| crystal | symmetry | case | theory | remark | result |
|---|---|---|---|---|---|
| Cu1 Ni2 Zr1 | Cmcm, #63 | - | r2SCAN | - | bulk modulus B 172 GPa |
| Na2LiCoO4 | P-1 | - | r2SCAN | - | formation energy from the elements -1.47 eV atom⁻¹ |
| ordered Sr0.5Ca0.5In2P2 | P-3m1, #164 | - | HSEsol | - | formation energy from the elements -0.71 eV atom⁻¹ |
| Ag2 Cl13 Ga3 | P1, #1 | - | r²SCAN+rVV10 | - | formation energy from the elements -1.07 eV atom⁻¹ |
| KLiFe2O4 | P-62c | - | r2SCAN | - | ρ 2.99 g cm⁻³; cohesive energy (E_coh) 4.74 eV atom⁻¹ |
| B4 Lu1 W1 | Cmmm, #65 | - | PBE | - | formation energy from the elements -0.58 eV atom⁻¹ |
| Au1 Co5 | P4/nmm, #129 | - | r2SCAN | - | ρ 11.23 g cm⁻³; E_hull (compound itself excluded from the hull) 55 meV per atom; cohesive energy (E_coh) 4.46 eV atom⁻¹; N(E_F) 0.84 per eV per atom |
| B1 La1 S3 | Pna2_1, #33 | - | HSEsol | - | formation energy from the elements -1.51 eV atom⁻¹ |
| F13 K2 Ti4 | Fmmm, #69 | - | r²SCAN+U | the magnetic order is undecided | magnetization M 0.00 Bohr magnetons per atom |
| Al1 Tc3 | P4/mmm, #123 | - | r2SCAN | - | ρ 9.48 g cm⁻³; E_hull (compound itself excluded from the hull) 129 meV per atom; cohesive energy (E_coh) 5.81 eV atom⁻¹; N(E_F) 0.71 per eV per atom |
| C1 Fe1 Nb2 | P6_3/mmc, #194 | compare: mixture | BEEF-vdW against the same mixture | - | BEEF-vdW decomposition energy ΔE_d (compound minus competing-phase mixture) 209 meV per atom |
| Mo4 Na1 O6 | P4/mbm, #127 | - | r2SCAN | - | magnetization M 0.00 Bohr magnetons per atom |
| Y2CoBr2 | P21/m | - | r²SCAN+rVV10 | - | highest magnetic moment on any atom 1.57 μB; absolute spin polarisation at the Fermi level 100 % |
| Fe4 H10 Mg7 O18 | Cm, #8 | - | r²SCAN+rVV10 | the magnetic order is undecided | highest magnetic moment on any atom 3.86 μB; saturation magnetization 0.17 T; E(lowest non-FM order) − E(FM) -252 meV per magnetic atom |
| K2 La1 O7 Ru2 | I4/mmm, #139 | - | r2SCAN | - | highest magnetic moment on any atom 1.19 μB; saturation magnetization 0.00 T; absolute spin polarisation at the Fermi level 0.0 %; E(lowest non-FM order) − E(FM) -23 meV per magnetic atom |
| cobalt(II) sulfide | F-43m, #216 | - | r²SCAN+rVV10 | - | highest magnetic moment on any atom 2.11 μB; saturation magnetization 0.00 T; E(lowest non-FM order) − E(FM) -203.8 meV per magnetic atom |
| CeTa2Si2N | P4/mmm | - | PBE | - | magnetization M 0.00 Bohr magnetons per atom |
| Cs1 I3 Rb2 | Immm, #71 | - | HSEsol | - | mean atomic volume 51.3 A^3/atom |
| F6 Hg1 Rb2 Tl1 | Fm-3m, #225 | - | r2SCAN | - | magnetization M 0.00 Bohr magnetons per atom |
| ZnMnCr2O6 | R3 | - | PBE | - | formation energy from the elements -1.76 eV atom⁻¹ |
| manganese(II) fluoride | Pbcn, #60 | - | HSE06 | - | lowering of the HSE06 energy gap when all spins are set parallel 0.90 eV; HSE06 energy gap of the FM spin configuration 3.96 eV |
| Cd2 Li1 | Immm, #71 | - | r2SCAN | - | ρ 6.73 g cm⁻³; E_hull (compound itself excluded from the hull) 14 meV per atom; cohesive energy (E_coh) 1.45 eV atom⁻¹; N(E_F) 0.27 per eV per atom |
| Co1 Ga8 V1 | P4/mmm, #123 | - | r2SCAN | - | ρ 6.39 g cm⁻³; E_hull (compound itself excluded from the hull) 228 meV per atom; cohesive energy (E_coh) 3.16 eV atom⁻¹; N(E_F) 0.47 per eV per atom |
| Sc2Rh9Zn9 | C2/m | - | r2SCAN | - | magnetization M 0.00 Bohr magnetons per atom |